First-principles data

monoclinic BiSbS3 (space group C2/m) | LDA | formation enthalpy: -0.40 eV/atom
monoclinic Ag2AlInW4O16 (space group P2) | r²SCAN | formation enthalpy: -2.11 eV/atom
InGaScAlO6 (space group R3) | PBEsol | formation enthalpy: -2.54 eV/atom
orthorhombic Ge2PBr (space group Pmn2_1), two-dimensional crystal, 1L | r²SCAN (remark: doubtful: it includes the strain energy of another functional's geometry) | formation enthalpy: -0.20 eV/atom
trigonal In3PAsSb (space group P3m1) | PBE (remark: doubtful: it includes the strain energy of another functional's geometry) | formation enthalpy: -0.15 eV/atom
MoSnSi (space group P3212) | PBEsol | formation enthalpy: -0.08 eV/atom
monoclinic Pd2NiIr5Si8 (space group Cm) | r²SCAN | formation enthalpy: -0.70 eV/atom
orthorhombic ZrTiSi2 (space group Pmc2_1) | PBEsol | formation enthalpy: -0.92 eV/atom